{"formula": "tetragonal Hf-Zr-Li-Ag compound HfZrLiAg", "sg": "P4mm", "xc": "optB86b-vdW", "remark": "doubtful", "Fermi-surface average of vF [10⁵ m/s]": 4.400}
{"formula": "D03 Fe3Ge", "case": "[111] axis strained uniaxially by +2.4%", "xc": "HSE06", "remark": "without LO-TO splitting", "highest-frequency Γ mode without LO–TO splitting [cm^-1]": 262}
{"formula": "trigonal Al2Ga2PAs3", "sg": "P3m1", "xc": "LAK", "remark": "doubtful: it includes the strain energy of another functional's geometry", "formation enthalpy [eV per atom]": -0.55}
{"formula": "tetragonal Mg-Pt-Cu compound Mg2PtCu", "sg": "I4/mmm", "case": "in the unit cell of Mg2PtPd", "xc": "PBEsol", "electronic DOS in a window of about ±0.2 eV centered on the Fermi energy [states/eV per atom]": 0.344, "Fermi-surface average of vF [10⁵ m/s]": 9.323, "unscreened plasma energy averaged over polarisation directions [eV]": 7.541, "Drude plasma frequency for light polarized in the basal plane [eV]": 7.430, "c-axis Drude plasma frequency [eV]": 7.758, "bulk resistivity × MFP, directional mean [10⁻¹⁶ Ω m²]": 8.861}
{"formula": "orthorhombic scandium gallium aluminum nitride ScGaAlN3", "sg": "Imm2", "case": "[010] axis strained uniaxially by +0.75%", "xc": "r²SCAN", "calculated Eg^dir [eV]": 2.513}
{"formula": "cubic Y-Pt compound YPt5", "sg": "F-43m", "xc": "HSE06", "electronic DOS in a window of about ±0.2 eV centered on the Fermi energy [states/eV per atom]": 0.543}
{"formula": "hexagonal Ba-Au-Cu compound BaAuCu", "sg": "P-6m2", "xc": "LDA (VWN)", "electronic DOS in a window of about ±0.2 eV centered on the Fermi energy [states/eV per atom]": 0.394, "Fermi-surface average of vF [10⁵ m/s]": 5.669}
{"formula": "monoclinic barium strontium lead sulfide BaSr2Pb3S6", "sg": "C2/m", "xc": "r²SCAN", "volume per atom [Å³ per atom]": 28.2}